{"compound": "clean In0.5Ga0.5As(110) surface", "system": "O atom (bonded to H and C; donating an H bond to O) of intact adsorbed hexafluoroacetylacetone (enol), at a coverage of 0.69/nm²", "method": "HSE06 ΔSCF on r2SCAN+rVV10 geometries", "remark": "not checked against measurements; the alloy is an ordered stand-in", "O 1s BE shift vs. O bound to H and C in Hhfac vapor [eV]": -3.14}
{"compound": "HfO2/SiO2 on Si0.5Ge0.5(001) strained to Si", "system": "mean line of the regular O atoms inside the amorphous SiO2 on the channel's lower face in a stack", "method": "PBEsol ΔSCF on HSE06 geometries", "remark": "one small model of the interface; the alloy is an ordered stand-in; includes this model's interface dipole", "ΔBE(O 1s) vs. the interior mean of the a-SiO2 on the channel's top surface [eV]": -0.04}